First-principles data

At the r²SCAN level, SrAgVO<sub>4</sub> (P2<sub>1</sub>/m, #11) shows a mean atomic volume of 15.0 Å³/atom. At the r²SCAN level, NbCr<sub>2</sub>B<sub>4</sub> (Immm, #71) shows an avg. Bader vol. (Nb) of 10.7 Å^3, an avg. Bader vol. (Cr) of 9.4 Å^3 and an avg. Bader vol. (B) of 8.4 Å^3. At the r²SCAN level, SrLaGe<sub>3</sub> (Cmcm, #63) shows a mean atomic volume of 26.0 Å³/atom. At the r²SCAN level, LaY<sub>2</sub>Si<sub>4</sub> (Immm, #71) shows a perceptual lightness L* of 75, an a* coordinate in CIELAB color space of 1, a b* (CIELAB color) of 9 and a CIELAB chroma C* of 9.